Simulation summary

compound; symmetry; method; C_abs/V of a small sphere in water (400–700 nm) [μm²/μm³]; C_abs/V of a small sphere in water (700–1350 nm) [μm²/μm³]
cubic TiVWMo; F-43m, cubic; r2SCAN; 11; 5.0
tetragonal CuMnSe2; P-4m2, tetragonal; r2SCAN; 8.0; 29
orthorhombic Y2ZnSb; Amm2, orthorhombic; r²SCAN+rVV10; 14; 9.5
Mg3Ag2Ga9; Immm; r2SCAN; 7.3; 2.6
tetragonal Lu2HfIr3; P4/mmm, tetragonal; r2SCAN; 20; 5.0
ScPdSi2; Cmcm; r2SCAN; 15; 5.8
La2NiP2; P63/mmc; r2SCAN; 15; 4.9
tetragonal Zr2SnSb2; P4/mbm, tetragonal; r2SCAN; 11; 4.9
orthorhombic Ca2MnAlO5; Ima2, orthorhombic; r²SCAN+U; 7.1; 3.9
Ag3GeS4; I-42m; r2SCAN; 5.0; 17
orthorhombic Ba2CuGeSi2; Fmmm, orthorhombic; r2SCAN; 12; 5.2
CaLaNi; Cmcm; r2SCAN; 25; 6.8